Formula	Symmetry	Method	Result	experiment
AgGe2SbTe4	Fmm2	r²SCAN+rVV10	mass per unit volume 6.63 g/cm³	-
hexagonal GeSb4Te7	P-3m1	HSE06 hybrid DFT	theoretical Eg^dir 0.55 eV; theoretical Eg (with SOC) 0.09 eV; theoretical direct band gap with SOC 0.09 eV	GeSb4Te7 (amorphous): optical gap = 0.5 eV (film, optical transmission)
KMgRuCl6	P312	HSE06 hybrid DFT	theoretical Eg^dir 2.18 eV	-
RaAc2PtO5	P4/mbm	r²SCAN shifted to the HSE06 gap	optical absorption edge at 1 μm⁻¹ (direct transitions only) 4.05 eV; theoretical offset of the absorption onset above the band gap 0.37 eV; optical absorption edge at 10 μm⁻¹ (direct transitions only) 4.16 eV; α_dir(589 nm) 0.00 per μm; ideal solar conversion efficiency of a 0.5 micron thick PV cell without phonon-assisted absorption 0.0 %	-